Task: estimate the r²SCAN result for Y4Mg5Co2 [P2/m].
Answer: stiffness matrix element C44 24.5 GPa, stiffness matrix element C55 14.8 GPa, stiffness matrix element C66 12.6 GPa, stiffness matrix element C15 -4.8 GPa, stiffness matrix element C25 5.5 GPa and stiffness matrix element C35 4.7 GPa

Task: estimate the r²SCAN result for TaMoB [Cmcm].
Answer: stiffness matrix element C44 158 GPa, stiffness matrix element C55 193 GPa and stiffness matrix element C66 174 GPa

Q: What does r²SCAN give for MgPd₈Te₂ [C2/m, monoclinic]?
A: The stiffness matrix element C46 is -7.0 GPa.

Task: estimate the r²SCAN+U result for NaVO(AsO₄) [P2₁/c, monoclinic].
Answer: stiffness matrix element C46 14.6 GPa

Task: estimate the r²SCAN result for CaCuCrS3 [P21/m].
Answer: stiffness matrix element C44 37.5 GPa, stiffness matrix element C55 36.9 GPa, stiffness matrix element C66 52.6 GPa, stiffness matrix element C15 -10.3 GPa, stiffness matrix element C25 -3.2 GPa and stiffness matrix element C35 10.0 GPa

Task: estimate the r²SCAN result for Ni₃RhPd [P-1, triclinic].
Answer: stiffness matrix element C45 -20.8 GPa, stiffness matrix element C46 -13.9 GPa and stiffness matrix element C56 3.3 GPa

Q: What does r²SCAN+rVV10 give for C14H20CoN18S2 [P-1]?
A: The stiffness matrix element C24 is -3.4 GPa, the stiffness matrix element C25 is -0.3 GPa, the stiffness matrix element C26 is -1.5 GPa, the stiffness matrix element C34 is -4.0 GPa, the stiffness matrix element C35 is 3.0 GPa and the stiffness matrix element C36 is -6.8 GPa.

Task: estimate the r²SCAN result for Ti₂PtCu [P2₁/m, monoclinic].
Answer: stiffness matrix element C44 62.8 GPa, stiffness matrix element C55 42.1 GPa, stiffness matrix element C66 66.0 GPa, stiffness matrix element C15 21.6 GPa, stiffness matrix element C25 -9.6 GPa and stiffness matrix element C35 2.8 GPa

Q: What does r²SCAN give for Th2O(PO4)2 [Cmce]?
A: The stiffness matrix element C11 is 220 GPa, the stiffness matrix element C12 is 61.8 GPa, the stiffness matrix element C13 is 64.9 GPa, the stiffness matrix element C22 is 216 GPa, the stiffness matrix element C23 is 142 GPa and the stiffness matrix element C33 is 232 GPa.

Task: estimate the r²SCAN+rVV10 result for Al₅Sb₃Te₃ [Pmm2, orthorhombic].
Answer: stiffness matrix element C44 27.4 GPa, stiffness matrix element C55 31.7 GPa and stiffness matrix element C66 11.8 GPa

Task: estimate the r²SCAN result for LaCoRu [Imma].
Answer: stiffness matrix element C11 174 GPa, stiffness matrix element C12 68.9 GPa, stiffness matrix element C13 103 GPa, stiffness matrix element C22 110 GPa, stiffness matrix element C23 71.5 GPa and stiffness matrix element C33 155 GPa

Q: What does r²SCAN+U give for CaFeF₆ [P-1, triclinic]?
A: The stiffness matrix element C44 is 39.7 GPa, the stiffness matrix element C55 is 25.5 GPa, the stiffness matrix element C66 is 20.1 GPa, the stiffness matrix element C14 is -15.4 GPa, the stiffness matrix element C15 is -17.1 GPa and the stiffness matrix element C16 is 7.8 GPa.